First-principles data

Calculations on a (100) slab of V7Sn in I4/mmm, No. 139 (4.3 Å thick film) with r2SCAN meta-GGA yield a mean nearest-neighbor separation of 2.306 Å, a separation of the film's two opposite outermost atomic planes of 3.217 Å and a shortest interatomic contact of 2.216 Å. Calculations on a (010) slab of Zn3SSe2 in Cc, No. 9 (5.9 Å thick film) with HSE06 hybrid DFT yield a mean nearest-neighbor separation of 2.331 Å, a separation of the film's two opposite outermost atomic planes of 4.370 Å and a shortest interatomic contact of 2.274 Å. With DFT (PBEsol), we obtain for a (110) slab of Ir4Co in I4/m, No. 87 (12.6 Å thick film) a mean nearest-neighbor separation of 2.571 Å, a separation of the film's two opposite outermost atomic planes of 11.38 Å and a shortest interatomic contact of 2.501 Å. Calculations on a (100) slab of IrAl3 in P4_2/mnm, No. 136 (9.8 Å thick film) with r2SCAN meta-GGA yield a mean nearest-neighbor separation of 2.448 Å, a separation of the film's two opposite outermost atomic planes of 8.257 Å and a shortest interatomic contact of 2.372 Å. Calculations on a (111) slab of Ti6Ga2O in Fm-3m, No. 225 (4.6 Å thick film) with r2SCAN meta-GGA yield a mean nearest-neighbor separation of 2.220 Å, a separation of the film's two opposite outermost atomic planes of 2.439 Å and a shortest interatomic contact of 2.038 Å. Calculations on a two-dimensional crystal of SrMgBiI in R-3m, No. 166 (2L) with HSE06+D3 yield a mean nearest-neighbor separation of 3.102 Å, a vertical distance between the top and bottom atoms of 26.50 Å and an average spacing between adjacent layers of 14.97 Å. Calculations on a (100) slab of Ag4Cu in Cmcm, No. 63 (4.0 Å thick film) with r2SCAN meta-GGA yield a mean nearest-neighbor separation of 2.700 Å, a separation of the film's two opposite outermost atomic planes of 3.019 Å and a shortest interatomic contact of 2.588 Å. Calculations on a (110) slab of CdHg2Te3 in F222, No. 22 (6.0 Å thick film) with DFT (PBEsol) yield a mean nearest-neighbor separation of 2.697 Å, a separation of the film's two opposite outermost atomic planes of 6.338 Å and a shortest interatomic contact of 2.661 Å. With r2SCAN meta-GGA, we obtain for a (001) slab of RhSn4 in I4_1/acd, No. 142 (17.4 Å thick film) a mean nearest-neighbor separation of 2.725 Å, a separation of the film's two opposite outermost atomic planes of 14.69 Å and a shortest interatomic contact of 2.678 Å. With DFT (PBEsol), we obtain for a (110) film of MgNi2Ga (about 8 Å thick, with In for the outermost Ga) a mean nearest-neighbor separation of 2.466 Å, a vertical distance between the top and bottom atoms of 7.190 Å and a nearest-neighbour distance from a substitution site to the rest of the slab of 2.549 Å. With r2SCAN meta-GGA, we obtain for a (110) slab of RbSnCl2I in P2_1/m, No. 11 (9.2 Å thick film) a mean nearest-neighbor separation of 2.744 Å, a separation of the film's two opposite outermost atomic planes of 8.108 Å and a shortest interatomic contact of 2.472 Å. With r2SCAN meta-GGA, we obtain for a (11-20) slab of Nb2GaC in R-3m, No. 166 (9.4 Å thick film) a mean nearest-neighbor separation of 2.295 Å, a separation of the film's two opposite outermost atomic planes of 7.838 Å and a shortest interatomic contact of 2.091 Å.